Calculated properties

Compound, Symmetry, System, Method, Remark, Result
interstitial N at the coincidence interface of Al3Sc(111) with N-terminated wurtzite AlN(000-1), -, "one solute atom per 1.16 nm², matched at 4:13 surface cells, rotated by 13.9°, AlN strained by 3.2% and 3.2%", RPBE, "not checked against measurements; an idealized interface, with no sites tried inside the AlN", ground-state-site segregation energy from an interstitial site in bulk Al3Sc (negative if energetically favourable) -1.42 eV
adsorbate-free monoclinic HfO2(-111) surface, -, "ordered monolayer of the carboxylic acid C7HF5O2 (R-COOH → RCOO* + H*, R = pentafluorophenyl, H* on a surface anion), coverage 2.29 molecules nm⁻², 1 per surface cell", rev-vdW-DF2, not checked against measurements, energy of reaction per attached molecule starting from the unfunctionalised substrate and the gas (negative if downhill) -2.87 eV; reaction energy per unit area relative to the uncoated surface and gas-phase molecules (negative = favorable) -6.6 eV/nm²
gaseous Se(NEtMe)2, -, name: bis(ethylmethylamido)selenium, ωB97M-V//ωB97X-D3(BJ), not checked against measurements, vertical IE 7.96 eV; adiabatic EA with the anion optimized to a complex of weakly interacting fragments 0.08 eV; vertical detachment energy (VDE) of the anion as a loosely bound fragment complex 2.07 eV
the gas-phase protolysis Hf(NH2)I3 + NH3 → Hf(NH2)2I2 + HI, -, -, ωB97M-V//ωB97X-D3(BJ), -, "κ_Eckart (highest TS, 100 °C) 1; κ_Eckart (highest TS, 200 °C) 1; κ_Eckart (highest TS, 300 °C) 1; κ_Eckart (highest TS, 400 °C) 1"
ordered Ga0.75Al0.25P, P-43m, "point defect Ti_Al, ordered phase of the alloy", HSE06, this method missed its lab check on levels, ZPL position for electron capture by a center of charge +1 1.57 eV; Franck–Condon relaxation energy on electron trapping by the +1 charge state 0.15 eV; average phonon energy for electron capture in charge state +1 40 meV; lower bound to the Huang-Rhys S factor for electron capture at a centre in charge state +1 3.9; classical ΔEb for nonradiative electron capture at charge +1 3.26 eV; luminescence band maximum for radiative capture of an electron by the defect with charge +1 1.42 eV
amorphous Ga2O3, -, "Ga atom (neighbours O at 1.84, 1.88, 1.96, 1.96 and 2.02 Å; nearest metal Ga at 2.97 Å; 2.41 Å from the defect) at interstitial H (charge +1; as a hydroxyl; nearest metals Ga at 2.4 Å, Ga at 2.4 Å, Ga at 2.5 Å, Ga at 2.5 Å and Ga at 2.6 Å)", LAK on r2SCAN geometries, such values missed their lab check; a learned potential made the glass, NQCC C_Q for Ga-71 16.3 MHz; EFG asymmetry parameter η 0.66
gas-phase dissociative ionization e⁻ + PMe2(NEtMe) → PMe2 + NEtMe⁺ (rearranged) + 2 e⁻, -, -, PBE0-D3(BJ)//ωB97X-D3(BJ), not checked against measurements, thermochemical threshold Eth(0 K) 8.05 eV
amorphous oxide with a metal composition of In:Ga:Zn = 5:1:6, -, "O atom (bonded to 2 In and 2 Zn; 3.60 Å from the defect) at interstitial H (charge +1; as a hydroxyl; nearest metals Zn at 2.2 Å, In at 2.5 Å, Zn at 2.5 Å, In at 2.5 Å and In at 2.6 Å)", r²SCAN, such values missed their lab check; a learned potential made the glass, ¹⁷O C_Q 3.28 MHz; EFG asymmetry parameter η 0.26
aqueous cleavage of the Ge-Ge bond of Ge(OGeH3)(GeH3)2-GeH3 (a cluster model of germanium under its native oxide) by HF, -, "3 extra explicit H2O, [etchant] = 1 M, direct route, no adduct", LC-ωPBE-D3(BJ)/SMD//B3LYP-D4, this method missed its lab check; ωB97M-V's barriers for Ge and SiGe are far above those from measured etch rates, Gibbs free energy barrier at 25 °C (largest rise from the reactants or any preceding minimum) 155.7 kJ mol⁻¹; log10 of the Eyring rate constant per bond (s⁻¹) at 25 °C and 1 M etchant -14.5
Al(CH3)3 adsorbed on Al-terminated Al3Ta(110) precovered with 7.2 Br per nm², -, 1.4 nm² cell, optB88-vdW//rev-vdW-DF2, the same calculation in rev-vdW-DF2 missed its lab check on clean surfaces; the surface itself rearranges; the layer rearranges into a lower form than its reference; an adsorbed state may be short-lived; the layer has a lower arrangement that the search missed; may include a further rebuilding of the surface; it binds differently on the clean surface, adsorption energy penalty vs. the clean surface (positive = weaker binding) 0.43 eV
amorphous oxide with a metal composition of In:Ga:Zn = 1:1:4, -, "O atom (bonded to 2 Ga and 1 Zn; 2.41 Å from the defect) at an O vacancy (charge +2; the missing O was bonded to 1 In, 1 Ga and 2 Zn; nearest metals Zn at 2.1 Å, Zn at 2.3 Å, Ga at 2.3 Å, In at 2.6 Å and Ga at 2.9 Å)", r²SCAN, "not checked against measurements; a learned potential made the glass; without the cell's charged background, about 0.2 eV higher per unit of positive charge; with the core hole its sign may differ", "initial-state contribution to the O 1s binding energy shift from the average over O atoms in the defect-free film 0.61 eV; initial-state contribution to the O 1s binding energy shift, referenced to the same atom with no defect present 0.23 eV"
copper, Fm-3m, "cleavage through a sheet of Te on Cu sites in the (100) plane, tellurium sheet concentration 3.92/nm², equivalent to 1 in every 4 primitive planar cells, neutral supercell, to be split at an interlayer distance of 1.79 Å, Te in the still intact crystal", r²SCAN, -, Bader charge on Te -0.10 e; closest Te-Cu contact 2.527 Å; sheet-normal dilatation 0.42 Å